DFT results

O vacancy near the interface of amorphous HfO₂ on monolayer MoS₂, 3-coordinate site (bonded to Hf) in a-HfO₂, 2.1 Å away from interface 1, electron chemical potential at the single-layer MoS₂ VBM, O₂ molecules as reservoir | HSE06+D3(BJ) (remark: one site in one model; a lower structure may be missing; not checked against measurements) | formation energy (charge +2) -0.36 eV
MoHCp2 adsorbed on Mo(321) | RPBE//rev-vdW-DF2 (remark: the same calculation in rev-vdW-DF2 missed its lab check; some starts fell apart, so it may be short-lived) | formation energy (against Mo(s), CH4(g) and H2(g)) 10.78 eV
c-[C(C(C)(CH₃))CHCHC(CH₂)CHCH] adsorbed on Ru(101̄1) | optB88-vdW//rev-vdW-DF2 (remark: the same calculation in rev-vdW-DF2 missed its lab check) | formation energy (against CH4(g) and H2(g)) 6.96 eV
N₂ as a molecular interstitial in a low-density model of amorphous InGaZnO₄ at 4.75 g/cm³, for EF at the CB minimum and a reservoir of N₂ gas, at the edge of a void where it settles at charge 0 as undissociated N₂, one N having zero metal coordination and its partner attached to Zn at 2.39 Å | DD-PBE0 (remark: a learned potential made the glass; not checked against measurements; without dispersion; one site in one model) | formation energy (charge 0) -0.11 eV